Formula, Space group, Case, Theory, Remark, Result, expt.
beta-krypton(II) fluoride, -, -, r²SCAN, -, E_f -0.1 eV per atom, "KrF2 (solid): formation enthalpy 20 kJ/mol, or 0.0691 eV/atom (298 K)"
Nb6BiSb, Fmmm, (311) surface, r²SCAN, -, work function φ 3.8 eV, -
Ba3IrO6, I4/m, -, HSE06, -, calculated energy gap 2.0 eV, -
Hf3O4, "Cmc21, #36", -, r²SCAN, -, mass per unit volume 10.32 g/cm³; decomposition energy (negative if stable) 79 meV per atom; E_coh per atom 7.54 eV per atom; total density of states (TDOS) at EF 0.11 per eV per atom, -
ErZrSbO5, "P4mm, #99", -, r²SCAN+rVV10, -, E_f -2.8 eV per atom, -
Zr2IrPtGeAs, "P21/m, #11", -, r²SCAN+D4, -, volume 17 A^3/atom, -
Fe5PdGa6, "Immm, #71", -, r²SCAN, -, magnetization M 0.0 μB/atom, -
YMn2Co2Ga2Ge2, "I4mm, #107", -, r²SCAN, -, E_f -0.4 eV per atom, -
Co3Cu5, "R-3m, #166", -, PBEsol, -, shear modulus μ 76 GPa; modulus of elasticity in tension 202 GPa, -
Y2MnFeO6, "P21/c, #14", -, r²SCAN, -, largest local moment 3.83 Bohr magnetons; volume magnetization μ0M 0.41 T; E(lowest non-FM order) − E(FM) -106 meV per magnetic atom, -
Be6In5Al7Si6N24, "P1, #1", -, r²SCAN, -, bulk elastic modulus 201 GPa, -
Lu2Sc6CrN9, R-3, -, HSE06, -, calculated energy gap 1.2 eV, -
Mg7Sc5Ti6S24, P-3m1, "metal: Mg, role: anode", r²SCAN, -, "V_avg (vs. Mg, lower cutoff 0.05 V) 0.53 V; specific capacity for magnesium down to 0.05 V 332 mAh/g; volume expansion on discharge to 0.05 V vs. Mg metal 1 %", -
V2RuAg, "Cmmm, #65", -, r²SCAN, -, volume 14 A^3/atom, -
fluorite-type plumbous fluoride, -, -, r²SCAN, -, shear modulus μ 25 GPa; modulus of elasticity in tension 67 GPa, "shear modulus 22.97 GPa (fluorite, 300 K, Hill average of single-crystal elastic constants, ultrasonic pulse), Young's modulus 60.6 GPa (β)"
CoNiIn3, C222, -, r²SCAN, -, E_f -0.1 eV per atom, -
Ba2MnTaO6, "I4/mmm, #139", -, r²SCAN+U, -, E_f -3.1 eV per atom, -
Mg2Fe2Re2O9, "P-3c1, #165", -, r²SCAN, -, E_f -2.0 eV per atom, -
ScSbO4, Cmmm, -, r²SCAN, -, mass per unit volume 5.38 g/cm³; decomposition energy (negative if stable) -83 meV per atom; E_coh per atom 5.54 eV per atom, -
Ba2V2Se5, "P-1, #2", -, r²SCAN, -, volume 28 A^3/atom, -
La2NiInO6, P21/c, -, r²SCAN+U, -, volume 13 A^3/atom, -
Na2CuSiO4, P42/m, -, r²SCAN+U, not an altermagnet, degree of spin polarisation of a current flowing in the best direction 0.00 %; maximum altermagnetic spin splitting 0.00 eV; average altermagnetic spin splitting 0.000 eV, -
BPF6, Pmmn, -, r²SCAN+rVV10, -, calculated energy gap 6.0 eV, -
FeScTiO5, "P-1, #2", -, r²SCAN+U, -, largest local moment 3.77 Bohr magnetons; volume magnetization μ0M 0.00 T; E(lowest non-FM order) − E(FM) -135.1 meV per magnetic atom, -